First-principles data

| formula | symmetry | case | theory | lowest antisite pair formation energy [eV] |
|---|---|---|---|---|
| Rb8Na | I4/mmm | - | r²SCAN+rVV10 | 0.43 |
| alpha-thorium disilicide | - | - | r2SCAN | 5.89 |
| MgHg2Te3 | Cc | - | r2SCAN | -0.03 |
| Ta2W5 | R-3m | - | r2SCAN | 0.00 |
| Fe6AlSi | P4/mmm | - | r2SCAN | 0.08 |
| KCaAs | P4/nmm | elements: metals | r²SCAN+rVV10 | 1.64 |
| VNiAs | Pnma | - | r2SCAN | 1.30 |
| Fe2Co3Ge | P-3m1 | elements: metals | r2SCAN | 0.34 |